crystal & system & method & remark & core-level Zn 2p binding-energy shift (relative to its element's mean in the defect-free film) [eV] \\
\hline
amorphous InGaZnO4 & Zn atom (with a share of the trapped electrons; neighbours O at 1.96, 2.02 and 2.05 Å; nearest metal Ga at 2.34 Å; 2.4 Å from the defect) at interstitial H (charge -1; as a hydroxyl; nearest metals Zn at 2.4 Å, Zn at 2.5 Å, Zn at 2.6 Å, In at 2.6 Å and Ga at 2.8 Å) & HSE06 ΔSCF on r2SCAN geometries & not checked against measurements; a learned potential made the glass; it may ionize in a larger cell; metals trap two of the electrons, and in HSE06 such forms are almost never as stable as charge +1; without the cell's charged background, about 0.2 eV higher per unit of positive charge & -0.46 \\